Calculated properties

According to GGA-PBE, MgO in Fm$\bar{3}$m (ε$_{biax}$ = -2.4% in the (001) plane) has a density of 3.607 g/cm³, a mean distance to the nearest neighbour of 2.072 Å, a shortest distance from Mg to its first shell of neighbours of 2.072 Å, a longest distance from Mg to its first shell of neighbours of 2.160 Å and a strain normal to the (001) plane of 1.712 %. In experiments on unstrained MgO (periclase, Fm-3m), the density is 3.6 g/cm³ (specific gravity).